Calculated properties

Task: estimate the PET-OMAD-S (machine-learned potential) result for the (001) surface of ZrTi2N3 (Immm) (4.6 Å film).
Answer: specific surface energy 3.31 J/m^2

Q: What does r2SCAN meta-GGA give for a (11-20) slab of WC-type molybdenum mononitride (slab thickness = 8.5 Å) (remark: doubtful: it includes the strain energy of another functional's geometry)?
A: The specific surface energy is 2.04 J/m^2.

Task: estimate the MACE-MPA-0 (machine-learned potential) result for a (100) slab of MoGeSi (Pmn2_1) (slab thickness = 10.1 Å).
Answer: specific surface energy 2.07 J/m^2

Q: What does DFT (PBEsol) give for a (11-20) slab of Al6Ni (R-3m) (slab thickness = 4.2 Å)?
A: The specific surface energy is 1.34 J/m^2.

Q: What does DFT (PBE) give for a (11-20) slab of Nb3TiC2N2 (P-6m2) (slab thickness = 6.1 Å)?
A: The specific surface energy is 2.78 J/m^2.

Q: What does DFT (PBEsol) give for a (010) slab of CoReP (Pnma) (slab thickness = 3.8 Å)?
A: The specific surface energy is 2.44 J/m^2.

Task: estimate the r2SCAN meta-GGA result for the (110) surface of Na3Cl2Br (I4/mmm) (5.7 Å film).
Answer: specific surface energy 0.18 J/m^2

Q: What does DFT (PBE) give for a (10-10) slab of 6H-zinc monosulfide (P6_3mc) (slab thickness = 7.8 Å)?
A: The specific surface energy is 0.72 J/m^2.

Task: estimate the DFT (PBEsol) result for the (100) surface of Ca6AuMg (C2/m) (17.7 Å film).
Answer: specific surface energy 0.74 J/m^2

Q: What does PBE+D3 give for a (11-20) slab of AlGaN2 (P3m1) (slab thickness = 6.3 Å) (remark: doubtful: it includes the strain energy of another functional's geometry)?
A: The specific surface energy is 2.23 J/m^2.

Task: estimate the rVV10 result for a (110) slab of ZrHfN2 (P4/mmm) (slab thickness = 4.5 Å) (remark: doubtful: it includes the strain energy of another functional's geometry).
Answer: specific surface energy 1.63 J/m^2

Q: What does DFT (PBE) give for a (110) slab of TiHfN2 (P4/mmm) (slab thickness = 8.8 Å)?
A: The specific surface energy is 1.38 J/m^2.